Simulation summary

| formula | space group | case | method | remark | formation enthalpy [eV atom⁻¹] | measured |
|---|---|---|---|---|---|---|
| PtCd4 | I4/m | - | HSE06 | - | -0.23 | - |
| tetragonal Ga₂IrZr₅ | I4/mmm, No. 139 | - | r²SCAN | - | -0.48 | - |
| Au3Zn | P-6m2 | - | r²SCAN | - | -0.09 | - |
| tetragonal BiAlNi₂Ti₂ | I4̄2d, No. 122 | - | LDA | doubtful: it includes the strain energy of another functional's geometry | -0.45 | - |
| cubic GaRh₃ | Pm3̄m, No. 221 | - | OFR2 | doubtful: it includes the strain energy of another functional's geometry | -0.24 | - |
| trigonal NbTiCAs | P3̄m1, No. 164 | - | PBEsol | - | -0.89 | - |
| tetragonal InMoO₄ | I4₁md, No. 109 | - | HSE06 | doubtful: it includes the strain energy of another functional's geometry | -1.74 | - |
| hexagonal Ni₃C | P6₃22, No. 182 | - | r²SCAN | - | 0.05 | Ni3C (R-3c): formation enthalpy = 9.2 kcal/mol (298 K) |
| Hf12CoPt3 | Fm-3 | - | r²SCAN | - | -0.40 | - |
| cubic AlTl₂NaF₆ | Fm3̄m, No. 225 | - | vdW-DF3-opt2 | doubtful: it includes the strain energy of another functional's geometry | -2.84 | - |
| rhombohedral Bi₂CaLi₂Na₂ | R3̄m, No. 166 | - | TM | doubtful: it includes the strain energy of another functional's geometry | -0.59 | - |
| monoclinic Sr₅S₄Se | C2/m, No. 12 | - | PBEsol | - | -2.18 | - |
| cubic Sb₄SiSe₈ | F4̄3m, No. 216 | - | PBEsol | - | -0.26 | - |
| monoclinic HfTe₅ | Cm, No. 8 | two-dimensional (2D) nanosheet, layer number N = 1 | r2SCAN+rVV10 | doubtful: it includes the strain energy of another functional's geometry | -0.38 | - |
| Ta5Nb2N7 | P-6m2 | - | HSE06 | doubtful: it includes the strain energy of another functional's geometry | -1.34 | - |
| tetragonal perovskite HfSrO₃ | - | - | MACE-MPA-0 (machine-learned potential) | - | -3.55 | HfSrO3 (monoclinic): formation enthalpy = -1827 kJ/mol |
| monoclinic ReVWMoS₈ | Cm, No. 8 | - | rVV10 | - | -0.90 | - |
| monoclinic Ga₂In₄Sb₅P | C2, No. 5 | - | LDA | doubtful: it includes the strain energy of another functional's geometry | 0.02 | - |
| monoclinic Hg₂Ag₂Pd₃ | C2/c, No. 15 | - | BEEF-vdW | - | -0.06 | - |
| Pd2P | Cmc21 | - | PBEsol | - | -0.49 | - |
| Ga4Al4As6BiSb | Pm | - | OFR2 | doubtful: it includes the strain energy of another functional's geometry | -0.32 | - |
| triclinic NbBiO₄ | P1̄, No. 2 | - | LDA | doubtful: it includes the strain energy of another functional's geometry | -2.47 | - |
| orthorhombic VTaO₅ | Pnma, No. 62 | - | r²SCAN | - | -2.83 | - |
| monoclinic GaIn₅Pt₁₀ | P2/m, No. 10 | - | LDA | doubtful: it includes the strain energy of another functional's geometry | -0.45 | - |